Computed values

Within evGW0@r2SCAN, CaCdHf2O6 in Imm2 is found to have a calculated minimum direct band gap of 4.566 eV.
Experiment gives In0.5Al0.5N (alloy, wurtzite, P63mc) an optical gap of 2.56 eV (film, sputtered on sapphire, degenerate n-type 10^20-10^21 cm-3, Burstein-Moss shifted). Within HSE03, ordered In<sub>0.5</sub>Al<sub>0.5</sub>N in Pmc2<sub>1</sub>, no. 26 (biaxially strained by -0.8% in the (010) plane) is found to have a calculated minimum direct band gap of 2.329 eV.